Q: What does ωB97M-V/SMD//B3LYP-D4 give for the third transition state in the aqueous cleavage of the Si-H bond of SiH2(NH2)-H (a cluster model of hydrogen-rich nitride or polysilazane) by F⁻ (3 further explicit waters, etchant at 1 mol/L, associative path; at this point: Si-O forms)?
A: The WBI of the Si–H bond to the leaving group is 0.85, the IAO-derived charge of the silicon center is 1.03 e, the intrinsic atomic orbital (IAO) charge of the departing hydrogen is -0.25 e and the Wiberg bond index of the forming Si–O bond is 0.15.

Task: estimate the ωB97M-V/SMD//B3LYP-D4 result for the intermediate in the aqueous oxidation of the Si-H bond of SiH-H on an edge of a ten-atom cage cut from silicon and capped with H, as on a (100) face (a cluster model of silicon) by H2O2 with F⁻ (3 further explicit waters, etchant at 1 mol/L, its parts already together, multistep oxidation; at this point: adduct).
Answer: WBI of the Si–H bond to the leaving group 0.88, IAO-derived charge of the silicon center 0.52 e, intrinsic atomic orbital (IAO) charge of the departing hydrogen -0.16 e and Wiberg bond index (WBI) for the new Si-O bond 0.35

Q: What does ωB97M-V/SMD//B3LYP-D4 give for the first transition state in the aqueous cleavage of the Si-H bond of Si(OSiH3)(SiH3)2-H (a cluster model of silicon's native oxide) by NH2O⁻ (3 further explicit waters, etchant at 1 mol/L, associative path; at this point: Si-O forms and H transfer)?
A: The WBI of the Si–H bond to the leaving group is 0.92, the IAO-derived charge of the silicon center is 0.67 e, the intrinsic atomic orbital (IAO) charge of the departing hydrogen is -0.15 e and the Wiberg bond index of the forming Si–O bond is 0.14.

Q: What does ωB97M-V/SMD//B3LYP-D4 give for the first transition state in the aqueous oxidation of the Si-H bond of Si(OH)3-H by H2O2 with NH3 (3 further explicit waters, etchant at 1 mol/L, its parts already together, multistep oxidation; at this point: Si-O forms)?
A: The WBI of the Si–H bond to the leaving group is 0.81, the IAO-derived charge of the silicon center is 1.67 e, the intrinsic atomic orbital (IAO) charge of the departing hydrogen is -0.25 e and the Wiberg bond index of the forming Si–O bond is 0.16.